First-principles data

| formula | space group | system | functional | remark | result |
|---|---|---|---|---|---|
| Mn2GeBr6 | C2/m | - | r2SCAN+rVV10 | doubtful | electron effective mass m* 1.46 m_0 |
| CdBi2S4 | R-3m | - | r2SCAN+D3(BJ) | - | m_h* (harmonic average over directions) 1.440 m_0; polycrystalline shear modulus in the Voigt-Reuss-Hill approximation 22.45 GPa; VRH Young's modulus 57.05 GPa; C11 99.91 GPa; C12 37.91 GPa |
| GaIn2N3 | Amm2 | - | PET-MAD-S 1.6 (machine-learned potential) | - | mean atomic volume 13.6 A^3/atom |
| chalcopyrite AgGaSe2 | I-42d, No. 122 | +0.75% [110]/[001] shear strain | PBEsol | - | strain-induced change in total energy 0.100 meV/atom; σ_shear 0.180 GPa |
| CdMoN2 | P6_3mc, No. 186 | under uniaxial strain of -1.5% in the [0001] direction, other dimensions fixed | HSE06 | - | near-Fermi-level density of states (DOS, window half-width ≈ 0.2 eV) 0.081 states/eV per atom |
| PbGeSi | P-3m1 | -2.4% biaxial strain in the (0001) plane | HSE06 | doubtful | strain-induced change in total energy 6.644 meV/atom |
| URhGa5 | P4/mmm | +1.6% uniaxial strain along [100] | r2SCAN+SOC | - | near-Fermi-level density of states (DOS, window half-width ≈ 0.2 eV) 0.660 states/eV per atom |
| Cu2MgCl4 | Aem2, No. 39 | 1.5 GPa | r2SCAN0 | - | calculated minimum direct band gap 3.950 eV |
| LiBa2PtO6 | P4/mmm, No. 123 | - | SevenNet-0 (machine-learned potential) | - | frequency of the lowest Γ-point optical mode (negative values denote imaginary frequencies) 68.90 1/cm |
| TiVGe | I4/mmm, No. 139 | - | WC | - | near-Fermi-level density of states (DOS, window half-width ≈ 0.2 eV) 0.583 states/eV per atom |
| ZrNi2Si | P6_3/mmc, No. 194 | - | SevenNet-l3i5 (machine-learned potential) | - | polycrystalline shear modulus in the Voigt-Reuss-Hill approximation 52.34 GPa; VRH Young's modulus 142.5 GPa; C11 260.9 GPa; C12 167.2 GPa; C13 119.9 GPa; C33 220.6 GPa |
| KBiTi2O6 | R3, No. 146 | - | r2SCAN | - | formation energy -2.68 eV atom⁻¹ |
| Nb3VO10 | Pm, No. 6 | - | PBEsol | - | mean atomic volume 13.4 A^3/atom |
| KNaLiCu3P2 | R3m, No. 160 | - | PET-MAD-S 1.6+D3(BJ) (machine-learned potential) | - | polycrystalline shear modulus in the Voigt-Reuss-Hill approximation 24.13 GPa; VRH Young's modulus 61.45 GPa; C11 70.71 GPa; C12 33.97 GPa; C13 32.23 GPa; C33 68.43 GPa |
| ZrAgZn | P-62m | - | PBEsol | - | formation energy -0.12 eV atom⁻¹ |
| Zr2TaMoGe2 | Pmc2_1, No. 26 | - | OFR2 | - | near-Fermi-level density of states (DOS, window half-width ≈ 0.4 eV) 0.329 states/eV per atom |
| GaAl5P5Sb | P3m1, No. 156 | - | r2SCAN | - | theoretical density 3.058 g/cc; average distance from each atom to its closest neighbor 2.387 Å; a-axis length 3.945 Å; unit cell dimension c 19.39 Å; average Sb-site bond length (4 nearest neighbors) 2.566 Å |
| EuRu2SiP | I4mm | - | PET-OMat-S (machine-learned potential) | - | formation energy -0.89 eV atom⁻¹ |
| Cr4Ru | I4/m, No. 87 | under biaxial strain of -2% in the (100) plane | PBEsol | - | near-Fermi-level density of states (DOS, window half-width ≈ 0.2 eV) 1.119 states/eV per atom; strain-induced change in total energy 14.12 meV/atom; average in-plane normal stress (+ tensile, − compressive) -9.963 GPa |
| IrCo6Ni5 | Cmmm, No. 65 | under uniaxial strain of +4.5% in the [001] direction, other dimensions fixed | r2SCAN | - | near-Fermi-level density of states (DOS, window half-width ≈ 0.4 eV) 0.881 states/eV per atom; spin polarization P close to the Fermi level -61.54 %; maximum site-projected spin moment 2.067 μB; strain-induced change in total energy 21.36 meV/atom; uniaxial stress (tension positive) 13.20 GPa |
| MoCl3 | Pm-3m, No. 221 | - | LDA | - | near-Fermi-level density of states (DOS, window half-width ≈ 0.2 eV) 1.034 states/eV per atom; average v_F 4.339 10⁵ m/s |
| AgAuCdSiSe4 | I-4, No. 82 | - | HSE06 | - | electron effective mass m* 0.11 m_0 |
| CoNi3GeSi3 | R3, No. 146 | under biaxial strain of +3% in the (0001) plane | rMS-RPBEl | - | near-Fermi-level density of states (DOS, window half-width ≈ 0.2 eV) 0.340 states/eV per atom |
| Co3Sn2 | P4/mmm, No. 123 | - | r2SCAN | - | theoretical density 9.421 g/cc; average distance from each atom to its closest neighbor 2.646 Å; a-axis length 3.100 Å; unit cell dimension c 15.19 Å; average Sn-site bond length (8 nearest neighbors) 2.702 Å |
| CsZnInCl6 | P312, No. 149 | - | PBEsol+D3 | - | polycrystalline shear modulus in the Voigt-Reuss-Hill approximation 6.46 GPa; VRH Young's modulus 17.50 GPa; C11 36.92 GPa; C12 17.90 GPa; C13 15.76 GPa |
| SnSi5 | R32 | on the lattice of GeSi5 | HSE06 | - | calculated E_g 0.73 eV |
| RuPtNi3Al5 | P4mm | - | r2SCAN | - | a-axis length 2.957 Å; unit cell dimension c 14.41 Å; theoretical density 8.001 g/cc; average distance from each atom to its closest neighbor 2.519 Å |
| ordered Zn0.6Cd0.2Hg0.2Se0.2Te0.8 | Pm, No. 6 | +3% [010] uniaxial strain | HSE06 | - | calculated E_g 0.74 eV |
| ordered HgSe0.8Te0.2 | R3m, No. 160 | - | Stillinger-Weber (force field) | - | mean atomic volume 29.2 A^3/atom |
| Li3Sn | Fm-3m | - | PBEsol | - | mean atomic volume 17.2 A^3/atom |
| CdCu7S5Se3 | P3m1 | - | r2SCAN | - | formation energy -0.28 eV atom⁻¹ |
| Nb4W2CoAg | R-3m, No. 166 | in the unit cell of Nb4W2CoCu | PBEsol | - | magnetic moment per atom 0.12 μB/atom |